Computed values

With HSE06, we obtain for W substituting for Ta in TaPd (P4/nmm) (1 in 16) a density of states within about 0.4 eV of the Fermi level of 0.444 states/eV per atom.
Calculations on the Ta_{Sn} defect in wurtzstannite Cu2ZnSnS4 (1 out of 4) with r²SCAN yield a lattice constant a of 7.628 Å, a lattice constant b of 6.573 Å, a lattice constant c of 6.290 Å, a mean distance from the doped site to its 4 nearest neighbours of 2.349 Å and a change in volume per atom of -0.582 %.
With HSE06, we obtain for a (100)-oriented slab of calcium bismuth fluoride (CaBi2F8) (~8 Å thick, indexed on the ordered crystal's axes, outermost F replaced by H) a calculated smallest direct gap of 4.252 eV.
Calculations on the neutral v_{O} defect (site 2 of 3) in Mn3TeO8 (C2/m, No. 12) (36-atom cell, chemical potentials of the pure elements) with PBEsol (remark: not the ground state; doubtful: the cell isn't fully relaxed) yield a formation energy of 2.4 eV.
Calculations on Ti6P2O (C2/m, No. 12) with PBEsol yield a formation energy of -1.4 eV per atom.
Calculations on the (1 1 0) surface plane of Y-Zn-In compound Y2ZnIn (P4/mmm, No. 123) (film 10.1 angstroms in thickness) with r2SCAN+SOC yield a density of states within about 0.2 eV of the Fermi level of 0.875 states/eV per atom.
Calculations on TiIrCuAl (F-43m) with PET-OMAD-S (machine-learned potential) yield a lowest optical phonon at the zone centre (negative if imaginary) of 107.1 cm⁻¹.
With r²SCAN, we obtain for the neutral v_{Ti} defect in Ti6CN (P-31c, No. 163) (supercell size: 48 atoms) a density of states within about 0.4 eV of the Fermi level of 0.860 states/eV per atom.
With BEEF-vdW, we obtain for the (110) surface of Co2AlSi (Fm-3m) (3.9 Å film) a work function of 5.0 eV.
With r²SCAN, we obtain for a neutral Rb vacancy (site 2 of 2) in Rb3LaCl6 (R-3) (30-atom cell) (remark: doubtful) a net spin moment of the cell of 1 μB.
Calculations on the neutral v_{Ni} defect in Mg-Y-Ni-Cu compound MgYNiCu (F-43m, No. 216) (supercell size: 32 atoms) with r²SCAN yield a density of states within about 0.4 eV of the Fermi level of 0.642 states/eV per atom.
Calculations on the (1 0 0) surface plane of Ni-Al compound NiAl2 (C2/m, No. 12) (film 6.4 angstroms in thickness) with LDA (remark: doubtful) yield a density of states within about 0.2 eV of the Fermi level of 0.475 states/eV per atom.
With r²SCAN, we obtain for palladium tin selenide (Pd5SnSe) (P4/mmm, No. 123) a lattice constant a of 4.094 Å and a lattice constant c of 6.969 Å.
Calculations on the neutral v_{As} defect (site 2 of 3) in InAl3PAs3 (P3m1, No. 156) (supercell size: 32 atoms) with r2SCAN+D3(BJ)-ATM (remark: doubtful: the moment doesn't fit the electron count, so bands are partly filled on this k-mesh) yield a net spin moment of the cell of 0.778 μB and a largest spin moment on one atom of 0.083 μB.
Calculations on the ScSeS(1 0 0) surface (P21, No. 4) (film 3.7 angstroms in thickness) with HSE06 (remark: doubtful: it includes the strain energy of another functional's geometry) yield a surface energy of 0.5 J/m².
Calculations on the (1 0 0) surface plane of Au-Cu-Zn compound Au4Cu5Zn (C2/m, No. 12) (film 13.4 angstroms in thickness) with HSE06 yield a work function of 4.6 eV.